Computed values

| Crystal | Symmetry | System | Method | Remark | Result |
|---|---|---|---|---|---|
| LuCuSnS3 | P21/m | - | DFT (PBEsol) | - | lowest zone-center optical phonon frequency (negative if imaginary) 35.71 cm^-1; mean high-frequency relative permittivity 10.77; n∞ (orientational average) 3.282 |
| barium copper arsenide (BaCu₂As₂) | P4/mmm | - | vdW-DF2 | - | cell volume per atom 24 Å³ per atom |
| LiSeSbS | Pm | - | DFT (PBEsol) | - | mean first-shell distance ⟨R⟩ for the Sb site 2.385 Å |
| Hf₂MoPt intermetallic | Fm3̄m | - | HSE06 hybrid DFT | - | cell volume per atom 18 Å³ per atom |
| hafnium gallium arsenide (HfGaAs) | P4/nmm | - | PET-OMat-S (machine-learned potential) | without LO-TO splitting | ω_max(Γ) 204 cm^-1 |
| aluminum nickel arsenide (Al₂Ni₃As) | R3̄m | on the lattice of Mg2Ni3As | r2SCAN meta-GGA | - | free-carrier plasma energy averaged over all directions 4.282 eV; unscreened plasma energy in the basal plane 3.572 eV; free-carrier plasma energy in the c direction 5.431 eV; ρ0λ averaged over transport directions 14.28 10⁻¹⁶ Ω m²; ρ0λ within the basal plane 17.33 10⁻¹⁶ Ω m²; ρ × λ parallel to the c axis 10.55 10⁻¹⁶ Ω m² |
| InAl₃PSb₃ | R3m | -1% uniaxial strain along [11-20] | DFT-LDA | - | cell volume per atom 28 Å³ per atom |
| TiTaNi intermetallic | Fmmm | - | SevenNet-l3i5 (machine-learned potential) | - | G_VRH 39.83 GPa; Hill-averaged Young's modulus 111.3 GPa; Poisson's ratio (Hill) 0.398; polycrystalline longitudinal elastic wave velocity vl 4.728 km/s; isotropic aggregate VS 1.950 km/s; Debye temperature from elastic wave velocities 265.3 K |